First-principles data

1. B-Ta2O5 (space group C2/c), at 6 GPa: SOGGA average electronic part of the relative permittivity 5.805, static refractive index n(0) averaged over directions 2.409; vs experimental value: Ta2O5 (phase not stated) at ambient pressure: electronic permittivity = 4.84 (from refractive index squared), refractive index = 2.24 (single crystal, at 514.5 nm)
2. Ga4Se3S5 (space group P1), +2.4% biaxial strain in the (001) plane, other dimensions held: DFT (PBEsol) (remark: doubtful) average electronic part of the relative permittivity 7.997, static refractive index n(0) averaged over directions 2.828
3. monoclinic Na$_{2}$AcYTe$_{3}$S (space group #6): DFT (PBEsol) average electronic part of the relative permittivity 6.754, static refractive index n(0) averaged over directions 2.599
4. rhombohedral barium stannate (BaSnO$_{3}$) (space group #148): DFT (PBEsol) average electronic part of the relative permittivity 4.125, static refractive index n(0) averaged over directions 2.031, birefringence (n$_{e}$ − n$_{o}$) -0.078; vs experimental value: BaSnO3 (Pm-3m): refractive index = 1.94 (single crystal, at 1000 nm, melt-grown); BaSnO3 (cubic perovskite, Pm-3m): electronic permittivity = 3.39 (single crystal)